{"compound": "GeSi2N4", "space_group": "P21/m", "system": "+0.5% biaxial strain in the (100) plane", "method": "PBE", "first-shell N bond distance (max.) [Å]": 1.866, "out-of-plane strain normal to (100) [%]": -0.366}